Computed values

Compound & Symmetry & System & Functional & Calculated band gap E$_g$ [eV] \\
\hline
Ta2GaC MAX phase & P63/mmc & (11-20) surface, 4.6 Å film & PBEsol & 0.00 \\